formula	case	method	remark	result
α-cristobalite SiO2(101) with 4.9 single silanols per nm²	reaction O-SiH2I* + OH → O-SiHI* + H2O (hydrogen abstraction by a radical; following O-H* + SiH2I2 → O-SiH2I* + HI; the grafted Si is bonded to one O of the surface), 1.63 nm² cell	r²SCAN+rVV10	the saddle may be that of another motion; charges from the smooth valence density	transition-state Bader charge of the reacting silicon atom 2.68 e; transition-state Bader charge of the reacting hydrogen atom -0.62 e; transition-state Bader charge of the reacting oxygen atom -0.63 e
hydroxylated (-111) surface of monoclinic HfO2 with 2.3 terminal and 2.3 bridging OH groups per nm²	N atom (in C8H20N2OTa; bonded to 2 C and Ta) of the adsorbed product of the step O-Ta(NtBu)(NEt2)2* + H2O → O-Ta(NtBu)(NEt2)(OH)* + HNEt2 (earlier: Ta(NtBu)(NEt2)3 binds at O-H and loses NEt2 as HNEt2), 0.76 nm⁻² coverage	HSE06 ΔSCF on r²SCAN+rVV10 geometries	its lab check passed, but had no case like this; the product may have lower forms	N 1s core-level binding energy (CLBE, from the surface's pre-adsorption vacuum level, aligned to one measured peak) 403.26 eV
alpha-aluminium oxide	Ge_Al-La_Al pair, charge +1, atom: O with 3 Al at 1.88 to 2.00 Å and 1 Ge at 1.89 Å, 1.9 Å from the defect	HSE06 ΔSCF on r²SCAN geometries	such values missed their lab check	change in oxygen 1s binding energy from its perfect-crystal value 0.62 eV